Calculated properties

DFT-PBEsol run on rhombohedral sodium niobium oxide (R3c, #161) finished: static dielectric constant κ = 53 [experimental value: NaNbO3 (perovskite, Pbcm): static permittivity 350]
DFT-PBEsol run on In2Sc3N5 (Immm, #71) (remark: doubtful) finished: static dielectric constant κ = 45
DFT-PBEsol run on zinc-blende cuprous chloride (remark: doubtful: differences from other cells or methods may come from unequal k-meshes, smearings or other settings) finished: static dielectric constant κ = 8 [experimental value: static permittivity 7.5 (cubic, point group -43m, 298 K)]
DFT-PBE run on InF3 (indium(III) fluoride) (R-3c, #167) finished: static dielectric constant κ = 6
DFT-PBEsol run on SnBaO2 (P21/c, #14) finished: static dielectric constant κ = 17
PBE+D3(BJ) run on SiGeCO2 (C2221, #20) finished: static dielectric constant κ = 8
DFT-PBEsol run on In2Al3BN6 (P1, #1) finished: static dielectric constant κ = 11
DFT-PBEsol run on Al4AsP3 (P-43m, #215) (remark: doubtful) finished: static dielectric constant κ = 11
DFT-r2SCAN run on defect chalcopyrite cadmium gallium selenide (I-4, #82) finished: static dielectric constant κ = 10 [experimental value: static permittivity 9.7 (in the basal plane)]
DFT-PBEsol run on AlBP2 (P-4m2, #115) (remark: doubtful) finished: static dielectric constant κ = 11
DFT-PBEsol run on Cd3ZnTe3S (R3m) (remark: doubtful) finished: static dielectric constant κ = 13
DFT-PBEsol run on Zr3HfO8 (I-42m, #121) finished: static dielectric constant κ = 52